Computed values

Task: estimate the DFT-LDA result for Hg substituting for Ga in Ti4GaSiC2 in P-6m2 (1 in 4).
Answer: density of states within about 0.4 eV of the Fermi level 0.406 states/eV per atom

Q: What does HSE06 hybrid DFT give for Ga substituting for Al (next to 6 Al and 6 Ti) in Ti2Al3 in P4/m (1 in 24)?
A: The density of states within about 0.4 eV of the Fermi level is 0.420 states/eV per atom.

Q: What does GGA-PBEsol give for a neutral Ir-on-Ni antisite in IrNiCu2Al4 in Cmm2 (32-atom cell)?
A: The density of states within about 0.4 eV of the Fermi level is 0.243 states/eV per atom.

Q: What does HLE17 give for neutral Sn on the Rh site (site 2 of 3) in tetragonal Sr2Rh4Sn3Bi in P-4m2 (30-site supercell)?
A: The density of states within about 0.4 eV of the Fermi level is 0.570 states/eV per atom.

Q: What does vdW-DF3-opt1 give for tetragonal Ag2AuNTe4 in P-421m?
A: The density of states within about 0.4 eV of the Fermi level is 0.522 states/eV per atom.

Q: What does r2SCAN meta-GGA give for a Li atom occupying a Co lattice site in full-Heusler Co2FeAl (1 of 16 replaced)?
A: The density of states within about 0.4 eV of the Fermi level is 0.371 states/eV per atom, the spin polarisation near the Fermi level is -5.12 %, the net spin moment of the cell is 38.77 μB and the largest spin moment on one atom is 2.886 μB.

Q: What does r2SCAN+SOC give for a Cd atom occupying a Ga lattice site in tetragonal Ag6ZnGa in P4/mmm (1 of 4 replaced)?
A: The density of states within about 0.4 eV of the Fermi level is 0.282 states/eV per atom.

Q: What does r2SCAN meta-GGA give for a Pb atom occupying an In lattice site (next to 4 Ga and 8 In) in tetragonal In6GaBi in P4/mmm (1 of 24 replaced)?
A: The density of states within about 0.4 eV of the Fermi level is 0.461 states/eV per atom.